Calculated properties

Q: What does DFT (PBEsol) give for orthorhombic WZrSi4 (F222, No. 22)?
A: The volume is 14.7 Å³/atom.

Task: estimate the WC result for PtAg (P-6m2) (+0.75% uniaxial strain along [0001]).
Answer: volume 15.8 Å³/atom